amorphous SiO2 surface bearing 4.1 OH groups per nm², tetrakis(dimethylamido)hafnium adsorbed on a full inhibitor layer of pivalic acid (bound by tBuCOOH + OH* → C5H9O2* + H2O; 2.8 per nm²), less one molecule per cell,, 1.45 nm² cell; transition-state theory on r2SCAN+rVV10 (remark: not checked against measurements; one patch of a glass that a learned potential made; the slab has a lower form; with estimated vibrations); activation energy of non-dissociative desorption at 250 °C (Arrhenius): 0.84 eV; base-10 logarithm of the Arrhenius A factor for non-dissociative desorption in s⁻¹ at 250 °C: 19.1; log10 of the molecular desorption rate constant in s⁻¹ at 150 °C: 9.1; log10 of the molecular desorption rate constant in s⁻¹ at 250 °C: 11.0; log10 of the molecular desorption rate constant in s⁻¹ at 350 °C: 12.3
bare W(110) surface, MoO2Cl2 adsorbed on a full inhibitor layer of acetic acid (bound by AcOH → C2H3O2* + ½ H2; 7.4 per nm²), less one molecule per cell,, 1.48 nm² cell; transition-state theory on optB88-vdW//r2SCAN+rVV10 (remark: not checked against measurements; the inhibitors move aside, over an unknown barrier; with estimated vibrations); activation energy of non-dissociative desorption at 400 °C (Arrhenius): 1.06 eV; log10 of the molecular desorption rate constant in s⁻¹ at 250 °C: 7.7; log10 of the molecular desorption rate constant in s⁻¹ at 400 °C: 10.1; log10 of the molecular desorption rate constant in s⁻¹ at 550 °C: 11.5
amorphous Si3N4 with 4.3 NH2 and 4.3 NH per nm², (cyclopentadienyl)tris(dimethylamido)hafnium adsorbed on a full inhibitor layer of butylamine (bound by BuNH2 → C4H11N*; 1.7 per nm²), less one molecule per cell,, 1.16 nm² cell; transition-state theory on HSE06-D3(BJ)//r2SCAN+rVV10 (remark: not checked against measurements; one patch of a glass that a learned potential made; the slab has a lower form; with estimated vibrations); activation energy of non-dissociative desorption at 250 °C (Arrhenius): 1.16 eV; log10 of the molecular desorption rate constant in s⁻¹ at 150 °C: 5.3; log10 of the molecular desorption rate constant in s⁻¹ at 250 °C: 8.0; log10 of the molecular desorption rate constant in s⁻¹ at 350 °C: 9.7
amorphous Al2O3 with 7.2 OH per nm², HfCl4 adsorbed on a full inhibitor layer of ethanol (bound by EtOH + OH* → C2H5O* + H2O; 5.4 per nm²), less one molecule per cell,, 1.11 nm² cell; transition-state theory on ωB97M-V//r2SCAN+rVV10 (remark: not checked against measurements; one patch of a glass that a learned potential made; the slab has a lower form; with estimated vibrations); activation energy of non-dissociative desorption at 250 °C (Arrhenius): 1.66 eV; log10 of the molecular desorption rate constant in s⁻¹ at 150 °C: -2.1; log10 of the molecular desorption rate constant in s⁻¹ at 250 °C: 1.7; log10 of the molecular desorption rate constant in s⁻¹ at 350 °C: 4.3
bare Ru(0001) surface, tetrakis(tert-butoxo)hafnium adsorbed on a full inhibitor layer of pyridine (bound by pyridine → pyridine*; 2.5 per nm²), less one molecule per cell,, 1.57 nm² cell; transition-state theory on optB88-vdW//r2SCAN+rVV10 (remark: not checked against measurements; with estimated vibrations); activation energy of non-dissociative desorption at 250 °C (Arrhenius): 1.32 eV; log10 of the molecular desorption rate constant in s⁻¹ at 150 °C: 6.4; log10 of the molecular desorption rate constant in s⁻¹ at 250 °C: 9.4; log10 of the molecular desorption rate constant in s⁻¹ at 350 °C: 11.5
bare Cu(111) surface, bis(ethylcyclopentadienyl)ruthenium adsorbed on a full inhibitor layer of benzotriazole (bound by benzotriazole → C6H4N3* + ½ H2; 4.7 per nm²), less one molecule per cell,, 1.48 nm² cell; transition-state theory on r2SCAN+rVV10 (remark: not checked against measurements; with estimated vibrations); activation energy of non-dissociative desorption at 250 °C (Arrhenius): 0.58 eV; base-10 logarithm of the Arrhenius A factor for non-dissociative desorption in s⁻¹ at 250 °C: 18.2; log10 of the molecular desorption rate constant in s⁻¹ at 150 °C: 11.4; log10 of the molecular desorption rate constant in s⁻¹ at 250 °C: 12.7
pristine TiN(100), tetrakis(dimethylamido)zirconium adsorbed on a full inhibitor layer of acetylacetone (enol) (bound by Hacac → C5H7O2* + ½ H2; 3.4 per nm²), less one molecule per cell,, 1.78 nm² cell; transition-state theory on optB88-vdW//r2SCAN+rVV10 (remark: not checked against measurements; with estimated vibrations); activation energy of non-dissociative desorption at 250 °C (Arrhenius): 0.78 eV; log10 of the molecular desorption rate constant in s⁻¹ at 150 °C: 9.6; log10 of the molecular desorption rate constant in s⁻¹ at 250 °C: 11.4; log10 of the molecular desorption rate constant in s⁻¹ at 350 °C: 12.6
amorphous HfO2 surface bearing 6.7 OH groups per nm², tetrakis(tert-butoxo)hafnium adsorbed on a full inhibitor layer of acetic acid (bound by AcOH + OH* → C2H3O2* + H2O; 6.7 per nm²), 1.19 nm² cell; transition-state theory on HSE06-D3(BJ)//r2SCAN+rVV10 (remark: not checked against measurements; crowded by its periodic images; one patch of a glass that a learned potential made; with estimated vibrations); activation energy of non-dissociative desorption at 250 °C (Arrhenius): 1.26 eV; log10 of the molecular desorption rate constant in s⁻¹ at 150 °C: 10.1; log10 of the molecular desorption rate constant in s⁻¹ at 250 °C: 13.0